Calculated properties

DFT-PBE run on Sn5SSeTe3 (space group #107) finished: lattice constant a = 4.430 angstrom, unit-cell edge length c = 31.37 angstrom, crystal density = 5.865 g/cc, average distance from each atom to its closest neighbor = 2.939 angstrom, minimum first-shell distance around Se = 2.816 angstrom, longest Se bond length in the first coordination shell = 3.321 angstrom
SevenNet-0 (machine-learned potential) run on In2GaAlO6 (space group #146) finished: enthalpy of formation = -2.0 eV/atom
DFT-PBE run on high quartz (silica) finished: ΔE relative to P41212 = 11.76 meV/atom
PBE+D3(BJ) run on WSSe (space group #8) (remark: doubtful) finished: electron band mass = 0.48 m_e